Computed values

WNbKO6 (space group No. 46) by r²SCAN -> cell volume per atom 15.6 Å³ per atom
Mn2CO6Se (space group No. 146) by r2SCAN+U -> magnetic moment 0.00 μB/atom
Fe4BaRaO8 (space group No. 149) by r2SCAN+U -> formation energy from the elements -2.13 eV/atom
HgSO4 (mercury(II) sulfate) (space group No. 15) by r2SCANh -> formation energy from the elements -1.13 eV/atom [experimental value: HgSO4 (Pmn21): formation enthalpy -708 kJ/mol (298 K)]
Zn2CuPd2Na (space group No. 65) by r²SCAN -> cell volume per atom 16.4 Å³ per atom
Be3SbN3 (space group P-3) by r2SCAN+rVV10 -> bulk modulus 53 GPa
Na2CdO2 (space group Pbcn) by GGA-PBE -> formation energy from the elements -1.18 eV/atom
V2FeSe4 (space group No. 10) by r²SCAN -> cell volume per atom 19.6 Å³ per atom
GaAlN2 (space group Pmc21) by GGA-PBE -> cell volume per atom 11.2 Å³ per atom
Re2O3 (space group R-3c) by GGA-PBE -> density ρ 13.17 g/cc, signed distance to the hull of all other phases (positive above) 452 meV atom⁻¹, cohesive energy of the solid 5.90 eV/atom, total DOS at the Fermi energy 0.57 per eV per atom
Al2ScYO6 (space group No. 15) by GGA-PBE -> cell volume per atom 12.0 Å³ per atom
Cu4V2O9 (space group P1) by r²SCAN -> maximum magnetic moment on an individual atom 0.63 Bohr magnetons, μ_0M_s 0.00 T, energy by which FM order is favored over the best competing order -35.4 meV per magnetic atom
CdNa2S2 (space group No. 72) by r²SCAN -> formation energy from the elements -1.07 eV/atom
Pd3MnO4 (space group No. 65) by r2SCAN+U -> computed E_gap 0.18 eV
Cr2YLuO8 (space group No. 119) by r2SCAN+U -> cell volume per atom 12.9 Å³ per atom
Pb3Y (space group No. 221) by r²SCAN -> computed E_gap 0.00 eV [experimental value: band gap 0 eV (L1_2, a metal, no gap)]